Within r2SCAN, La substituting for Ba in Ba2Ti5O9 (P4/mmm) (1 in 4) is found to have a cell parameter a of 3.999 Å, a lattice parameter c of 12.12 Å, an average bond length at the dopant site (12 nearest neighbors) of 2.772 Å and a relative change in volume per atom of -1.325 %.
Within LDA, a (100) slab of Rh8In (No. 139) (8.1 Å film) is found to have a vacuum work function of 4.57 eV.
The neutral point defect Sc_i in Sc8Se (No. 189) (27-atom cell, Se-rich) was studied in r2SCAN, where its formation energy E_f equals 3.24 eV.
Within HSE06, Ti6Ni2N (No. 12) (remark: doubtful: it includes the strain energy of another functional's geometry) is found to have an enthalpy of formation of -0.64 eV atom⁻¹.